| formula | space group | functional | result | experiment |
|---|---|---|---|---|
| hexagonal Re$_{3}$W$_{4}$CN$_{2}$ | P$\bar{6}$m2, no. 187 | r²SCAN | calculated density 18.20 g cm⁻³; energy relative to the most stable decomposition products 116 meV per atom; atomisation energy per atom 7.29 eV per atom; N(E$_{F}$) 0.47 per eV per atom | - |
| cubic NiGe$_{3}$ | Im$\bar{3}$, no. 204 | PBEsol | calculated density 6.50 g cm⁻³; energy relative to the most stable decomposition products 161 meV per atom; N(E$_{F}$) 0.42 per eV per atom | - |
| BaSr3Mn4O12 | P-6m2 | r2SCAN+U | calculated density 5.64 g cm⁻³; energy relative to the most stable decomposition products 15 meV per atom | - |
| rhombohedral Rh$_{2}$GaFeO$_{6}$ | R3, no. 146 | r2SCAN+U | calculated density 6.90 g cm⁻³ | - |
| tetragonal InRbTe$_{2}$ | I4/mcm, no. 140 | r2SCAN+rVV10 | calculated density 5.27 g cm⁻³; energy relative to the most stable decomposition products -85 meV per atom; atomisation energy per atom 3.02 eV per atom | - |
| tetragonal PdBaF$_{4}$ | P4/mbm, no. 127 | r2SCAN+rVV10 | calculated density 5.20 g cm⁻³; energy relative to the most stable decomposition products 22 meV per atom; atomisation energy per atom 4.50 eV per atom | PdBaF4 (KBrF4 type, I4/mcm): density = 5.17 g/cm³ (pycnometry) |
| orthorhombic SnCdK$_{2}$ | Cmcm, no. 63 | r²SCAN | calculated density 3.39 g cm⁻³; energy relative to the most stable decomposition products -51 meV per atom; atomisation energy per atom 1.80 eV per atom | - |
| orthorhombic AgBS$_{2}$ | Ima2, no. 46 | r2SCAN+rVV10 | calculated density 4.42 g cm⁻³; energy relative to the most stable decomposition products -13 meV per atom; atomisation energy per atom 4.27 eV per atom | - |